Calculated properties

formula; symmetry; system; method; remark; result
SrPd2SiP; I4mm; -; DFT-LDA; -; density of states within about 0.2 eV of the Fermi level 0.441 states/eV per atom
LaOsH6; R-3m; -; DFT (PBEsol); -; "density of states within about 0.2 eV of the Fermi level 0.299 states/eV per atom; spin polarisation near the Fermi level -17.82 %; shear modulus (Hill average) 15.31 GPa; Young's modulus (Hill average) 42.48 GPa; elastic constant C11 142.9 GPa; elastic constant C12 47.35 GPa"
InNi2Si2; I4/mmm; -; DFT-LDA; -; density of states within about 0.2 eV of the Fermi level 0.452 states/eV per atom
Lu4S; R-3m; -; HSEsol; -; density of states within about 0.2 eV of the Fermi level 0.856 states/eV per atom
TaAgAl; Imma; -; optPBE-vdW; -; density of states within about 0.2 eV of the Fermi level 0.541 states/eV per atom
ordered TiCuSiAs0.5P0.5; P4mm; -; HISS+SOC; -; density of states within about 0.2 eV of the Fermi level 0.204 states/eV per atom
LaCoSi2; Cmcm; -; DFT (PBEsol); -; "density of states within about 0.2 eV of the Fermi level 0.589 states/eV per atom; spin polarisation near the Fermi level 20.81 %; largest spin moment on one atom 0.416 μB"
HfZr2VN4; P-6m2; -; r²SCAN+SOC; -; density of states within about 0.2 eV of the Fermi level 0.463 states/eV per atom
TiHfC2; R-3m; on the lattice of TiVC2; hybrid DFT (HSE06); -; density of states within about 0.2 eV of the Fermi level 0.099 states/eV per atom
Nb4InC2Te; P-6m2; -; r²SCAN-L; -; density of states within about 0.2 eV of the Fermi level 0.521 states/eV per atom
RuCo2Ag; P3m1; -; hybrid DFT (HSE06); doubtful; "density of states within about 0.2 eV of the Fermi level 0.321 states/eV per atom; spin polarisation near the Fermi level -4.73 %; largest spin moment on one atom 2.173 μB"
V2TiSiC4; P3m1; +1.5% strain applied along the [0001] axis; hybrid DFT (HSE06); -; "density of states within about 0.2 eV of the Fermi level 0.290 states/eV per atom; energy relative to the unstrained cell 2.168 meV/atom; uniaxial stress, positive in tension 4.097 GPa"